DFT results

| formula | symmetry | case | theory | result |
|---|---|---|---|---|
| BaRhPtIn$_{2}$ | P4/nmm | neutral missing Pt atom, 30 atoms per supercell | r²SCAN | density of states N(E) averaged over approximately E$_{F}$ ± 0.4 eV 0.487 states/eV per atom |
| KNi$_{2}$Sb$_{2}$P$_{2}$ | Immm | Al replacing Ni, 25% Al doping | PBEsol | density of states N(E) averaged over approximately E$_{F}$ ± 0.4 eV 0.363 states/eV per atom |
| SrRuO3 | I4/mcm | Lu substituting for Ru, 1 in 8 | r²SCAN | density of states N(E) averaged over approximately E$_{F}$ ± 0.4 eV 0.217 states/eV per atom; near-E$_{F}$ spin polarization -81.47 %; cell spin magnetic moment 15 Bohr magnetons; maximum spin magnetic moment on a single atom 1.482 Bohr magnetons |
| Hf$_{4}$CN$_{3}$ | P4/mmm | neutral missing N atom (site 1 of 2), 32 atoms per supercell | SCAN+rVV10 | density of states N(E) averaged over approximately E$_{F}$ ± 0.4 eV 0.293 states/eV per atom |
| Mg$_{2}$CeNi$_{9}$ | R$\bar{3}$m | Fe replacing Ni (site 1 of 3), 1 in every 36 substituted | PBEsol | density of states N(E) averaged over approximately E$_{F}$ ± 0.4 eV 1.156 states/eV per atom; near-E$_{F}$ spin polarization -14.48 %; maximum spin magnetic moment on a single atom 2.307 Bohr magnetons |
| RhCo | P3m1 | Ag replacing Rh (site 5 of 7), 14.3% Ag doping | vdW-DF-cx | density of states N(E) averaged over approximately E$_{F}$ ± 0.4 eV 1.285 states/eV per atom; near-E$_{F}$ spin polarization -16.77 %; cell spin magnetic moment 12.96 Bohr magnetons; maximum spin magnetic moment on a single atom 1.772 Bohr magnetons |
| IrCo$_{6}$Pt | Pmmm | neutral Co on the Ir site, 32 atoms per supercell | r²SCAN | density of states N(E) averaged over approximately E$_{F}$ ± 0.4 eV 0.906 states/eV per atom; near-E$_{F}$ spin polarization -63.41 %; cell spin magnetic moment 50.86 Bohr magnetons; maximum spin magnetic moment on a single atom 2.000 Bohr magnetons |
| Ti$_{3}$Se$_{4}$ | P6$_{3}$/m | Br replacing Se (4-fold site), 1 in every 16 substituted | HSE06 | density of states N(E) averaged over approximately E$_{F}$ ± 0.4 eV 0.371 states/eV per atom |
| V$_{6}$MoAl | Amm2 | - | r²SCAN | density of states N(E) averaged over approximately E$_{F}$ ± 0.4 eV 1.071 states/eV per atom |
| MgHf$_{2}$In$_{3}$ | Cmmm | Al replacing Mg, 1 in every 6 substituted | r²SCAN+SOC | density of states N(E) averaged over approximately E$_{F}$ ± 0.4 eV 0.365 states/eV per atom |
| MnPt$_{2}$Sn$_{4}$ | R$\bar{3}$m | Co replacing Pt, 1 in every 8 substituted | LDA | density of states N(E) averaged over approximately E$_{F}$ ± 0.4 eV 0.454 states/eV per atom; near-E$_{F}$ spin polarization -18.00 %; cell spin magnetic moment 13.83 Bohr magnetons; maximum spin magnetic moment on a single atom 3.398 Bohr magnetons |
| SrIrZnO5 | C2/c | - | PBEsol | density of states N(E) averaged over approximately E$_{F}$ ± 0.4 eV 0.605 states/eV per atom; near-E$_{F}$ spin polarization -4.80 %; maximum spin magnetic moment on a single atom 0.549 Bohr magnetons |
| La$_{4}$As$_{3}$Se | P2/c | - | LDA | density of states N(E) averaged over approximately E$_{F}$ ± 0.4 eV 0.264 states/eV per atom |
| ScFe$_{2}$SnO$_{6}$ | R3 | Sb replacing Sn, 1 in every 4 substituted | r²SCAN+rVV10 | density of states N(E) averaged over approximately E$_{F}$ ± 0.4 eV 0.337 states/eV per atom; near-E$_{F}$ spin polarization -7.24 %; cell spin magnetic moment 0.108 Bohr magnetons; maximum spin magnetic moment on a single atom 3.889 Bohr magnetons |
| niobium mononitride | Pm$\bar{3}$m | - | rev-vdW-DF2 | density of states N(E) averaged over approximately E$_{F}$ ± 0.4 eV 0.727 states/eV per atom |
| AlNbCN | P3m1 | neutral missing Al atom, 36 atoms per supercell | r²SCAN | density of states N(E) averaged over approximately E$_{F}$ ± 0.4 eV 0.320 states/eV per atom |
| Y$_{2}$PdAg | P4/mmm | - | r²SCAN+SOC | density of states N(E) averaged over approximately E$_{F}$ ± 0.4 eV 0.659 states/eV per atom |
| ordered W$_{0.75}$Mo$_{0.25}$ | P4/mmm | - | optB88-vdW | density of states N(E) averaged over approximately E$_{F}$ ± 0.4 eV 0.538 states/eV per atom |
| MgPd$_{4}$Sn$_{2}$ | R$\bar{3}$m | - | HSE06 | density of states N(E) averaged over approximately E$_{F}$ ± 0.4 eV 0.376 states/eV per atom |
| Ti$_{6}$BSb$_{2}$ | P$\bar{6}$2m | - | r²SCAN+D3(BJ)-ATM+SOC | density of states N(E) averaged over approximately E$_{F}$ ± 0.4 eV 0.568 states/eV per atom |
| ordered PdIn$_{0.5}$Ga$_{0.5}$ | P6$_{3}$/mmc | Sn replacing In, 1 in every 8 substituted | r²SCAN-L | density of states N(E) averaged over approximately E$_{F}$ ± 0.4 eV 0.282 states/eV per atom |
| Ag$_{2}$V$_{3}$S$_{6}$Te | P$\bar{6}$2m | - | optB88-vdW | density of states N(E) averaged over approximately E$_{F}$ ± 0.4 eV 0.469 states/eV per atom |
| SnSi$_{5}$ | P3m1 | As replacing Si (site 5 of 10), 1 in every 30 substituted | BEEF-vdW | density of states N(E) averaged over approximately E$_{F}$ ± 0.4 eV 0.155 states/eV per atom |
| Nb$_{3}$Ru$_{4}$In | R$\bar{3}$m | Zr replacing Nb (8-fold site), 1 in every 12 substituted | MS1 | density of states N(E) averaged over approximately E$_{F}$ ± 0.4 eV 0.961 states/eV per atom |
| Co2HfSi2 | I4/mmm | As substituting for Co, 1 in 10 | BEEF-vdW | density of states N(E) averaged over approximately E$_{F}$ ± 0.4 eV 0.599 states/eV per atom |
| MgNi2AsO6 | R3 | Te substituting for As, 1 in 4 | PBEsol | density of states N(E) averaged over approximately E$_{F}$ ± 0.4 eV 0.252 states/eV per atom; near-E$_{F}$ spin polarization 66.38 %; cell spin magnetic moment 13 Bohr magnetons; maximum spin magnetic moment on a single atom 1.431 Bohr magnetons |
| ZrRu$_{6}$P$_{4}$ | P$\bar{6}$m2 | neutral missing Ru atom (4-fold site), 33 atoms per supercell | PBEsol | density of states N(E) averaged over approximately E$_{F}$ ± 0.4 eV 0.455 states/eV per atom |
| HfZr$_{2}$Ga$_{2}$ | P4/mbm | Sn replacing Ga, 1 in every 12 substituted | r²SCAN | density of states N(E) averaged over approximately E$_{F}$ ± 0.4 eV 0.933 states/eV per atom |
| Mg$_{5}$Y$_{6}$Bi | Immm | - | HISS | density of states N(E) averaged over approximately E$_{F}$ ± 0.4 eV 0.586 states/eV per atom |
| MgLa$_{3}$Bi$_{5}$ | P6$_{3}$/mcm | Cu replacing Mg, 1 in every 4 substituted | r²SCAN | density of states N(E) averaged over approximately E$_{F}$ ± 0.4 eV 0.573 states/eV per atom |
| CaLa$_{2}$Zn | Immm | neutral Ca on the La site, 36 atoms per supercell | PBEsol | density of states N(E) averaged over approximately E$_{F}$ ± 0.4 eV 1.069 states/eV per atom |
| Ni4GeSi | P4mm | - | HSE03 | density of states N(E) averaged over approximately E$_{F}$ ± 0.4 eV 0.204 states/eV per atom |